First-principles data

At the DFT (LDA) level, W2V2S7Te [P3m1] (remark: doubtful: it includes the strain energy of another functional's geometry) shows a ΔEf of -0.89 eV per atom. At the rSCAN level, Ge1 O4 Ti1 [Cmmm] (remark: doubtful: it includes the strain energy of another functional's geometry) shows a ΔEf of -2.62 eV per atom. At the DFT-PBEsol level, Co3 Ir2 Si10 [R-3m] shows a ΔEf of -0.55 eV per atom. According to MACE-MPA-0+D3(BJ) (machine-learned potential), Al4 N5 Y1 [Immm] has a ΔEf of -1.29 eV per atom. According to DFT-r2SCAN, TiNbCoAl3 [Amm2] (remark: doubtful: it includes the strain energy of another functional's geometry) has a ΔEf of -0.37 eV per atom. At the DFT-r2SCAN level, Hf1 Pb3 S9 Ti2 [Cmmm] shows a ΔEf of -1.04 eV per atom. At the WC level, high quartz (silica) (remark: doubtful: it includes the strain energy of another functional's geometry) shows a ΔEf of -2.76 eV per atom. In the lab, SiO2 (α-quartz, P3121) shows a formation enthalpy of -911 kJ/mol, or -3.15 eV/atom (298 K). According to PET-OMat-S (machine-learned potential), RuCoIrSi6 [P3m1] has a ΔEf of -0.40 eV per atom. According to DFT-r2SCAN, Al3 As1 In3 P3 Sb2 [P1] has a ΔEf of -0.40 eV per atom. According to r2SCAN+rVV10, Au1 In4 [I4/mmm] (remark: doubtful: it includes the strain energy of another functional's geometry) has a ΔEf of -0.06 eV per atom. According to PET-OMat-S (machine-learned potential), In8 S1 Se1 Te6 [Cmm2] has a ΔEf of -0.34 eV per atom. According to DFT (LDA), S3 Sb4 Te3 [C2/m] has a ΔEf of -0.16 eV per atom.